Task: estimate the r²SCAN result for ScMnAu$_4$ (space group P4/mmm).
Answer: volume 17.6 Å³ per atom

Q: What does HSE give for MgCrAs (space group P4/nmm)?
A: The theoretical band gap is 0.00 eV.

Q: What does r²SCAN give for SbAsS3 (space group P21/c)?
A: The volume is 27.3 Å³ per atom.

Task: estimate the r²SCAN+U+rVV10 result for V$_2$OCl$_4$ (space group C2/m).
Answer: volume 20.1 Å³ per atom

Task: estimate the r²SCAN+U result for TlNiInI$_6$ (space group P2$_1$/c).
Answer: formation energy -0.55 eV per atom

Task: estimate the r²SCAN+U result for ZrV$_2$O$_5$ (space group P2$_1$/c).
Answer: theoretical band gap 1.10 eV

Task: estimate the r²SCAN result for CaHg$_2$O$_3$ (space group P6$_3$/mcm).
Answer: density 8.01 g/cm³, energy above competing phases 174 meV/atom and cohesive energy 3.16 eV/atom

Q: What does r²SCAN give for ZnGa$_2$SnN$_4$ (space group Pc)?
A: The bulk modulus is 174 GPa.

Q: What does r²SCAN give for Mg$_2$MnRuN$_4$ (space group P1)?
A: The magnetic moment is 0.00 μB per atom.

Q: What does r²SCAN give for HfTi$_{10}$MnB$_{24}$ (space group Cmmm)?
A: The density is 5.19 g/cm³, the energy above competing phases is 21 meV/atom, the cohesive energy is 6.72 eV/atom and the states at Fermi level is 0.09 per eV per atom.

Q: What does r²SCAN give for CaCoCH (space group P42/mmc)?
A: The density is 4.00 g/cm³, the energy above competing phases is 330 meV/atom, the cohesive energy is 4.20 eV/atom and the states at Fermi level is 0.37 per eV per atom.

Q: What does r²SCAN give for Pd$_2$Al$_3$O$_7$ (space group P3)?
A: The magnetic moment is 0.00 μB per atom.

Q: What does r²SCAN+rVV10 give for CaAuSb (space group P6$_3$/mmc)?
A: The formation energy is -0.90 eV per atom.

Q: What does r²SCAN+rVV10 give for Mg3WP4 (space group P1)?
A: The formation energy is -0.52 eV per atom.

Task: estimate the r²SCAN+rVV10 result for the (010) surface of NaHgAs (space group Pnma).
Answer: surface energy 0.46 J/m²

Q: What does r²SCAN give for CoNi2 (space group P-3m1)?
A: The formation energy is 0.00 eV per atom.

Task: estimate the r²SCAN+U result for LiNiCo2O4 (space group Imma).
Answer: bulk modulus 168 GPa

Q: What does GGA-PBEsol give for Zr$_3$Co$_2$Ni$_2$Sn$_3$ (space group I$\bar{4}$m2)?
A: The volume is 17.2 Å³ per atom.

Task: estimate the r²SCAN+rVV10 result for PbGe$_3$TeSe$_3$ (space group Pm$\bar{3}$m).
Answer: formation energy -0.19 eV per atom

Task: estimate the r²SCAN result for HfVZn$_2$ (space group P4/nmm).
Answer: formation energy -0.10 eV per atom

Q: What does r²SCAN+rVV10 give for K$_3$Mn$_5$Al$_2$TiO$_{16}$ (space group P$\bar{1}$)?
A: The shear modulus is 38 GPa and the Young's modulus is 101 GPa.

Task: estimate the r²SCAN result for Ba$_2$NiAs$_2$ (space group C2/c).
Answer: formation energy -1.00 eV per atom

Task: estimate the r²SCAN result for SrHf$_2$CoP$_4$ (space group P$\bar{6}$m2).
Answer: volume 18.7 Å³ per atom

Task: estimate the PET-OMat, by classical dynamics result for La$_4$Co$_5$Ru (space group C2/m) (temperature: 1200).
Answer: mean linear thermal expansion from 300 K to 1200 K in dynamics under a universal potential 15.1 10⁻⁶/K